Computed values

[HSE06 ΔSCF on r²SCAN+rVV10 geometries] dried amorphous SiO2, with strained, exposed Si and 1.4 free OH per nm², C atom (in C5H5; bonded to H and 2 C, and to Si of the surface) of reacted MgCp2 (split into C5H5Mg (on O) and C5H5 (on Si)), coverage 0.69 per nm² (remark: its lab check passed, but had no case like this; one small patch, and a learned potential made the glass; the surface is metastable, as it has a lower form; other products may be lower): C 1s BE (vs. E_vac of the adsorbate-free surface, one-point calibration to experiment) = 290.39 eV
[rev-vdW-DF2] reaction CH3C(CH2)CH2* → tmm* + H* on Si-terminated tetragonal WSi2(112), tmm: trimethylenemethane (remark: this method missed its lab check): activation energy (E_a) relative to the adsorbed reactant state = 1.02 eV